We ran r2SCAN+rVV10 on a single H2S molecule on suspended graphene with a one-ring hexavacancy whose 6 edge carbons are substituted by oxygen and found that its ZPE correction to the energy of the transition state for passing through, relative to the free gas is 0.087 eV.
We ran r2SCAN+rVV10 on a single H2 molecule on freestanding monolayer h-BN with a pore formed by removing one N atom and its three neighbors and replacing the 6 edge atoms with O and found that its ZPE correction to the energy of the transition state for passing through, relative to the free gas is 0.107 eV.